With r2SCAN meta-GGA, we obtain for NbTaSe5 (space group #63) (at a pressure of 2 GPa) a mean density of states in a window of roughly ±0.4 eV centred on E_F of 0.452 states/eV per atom.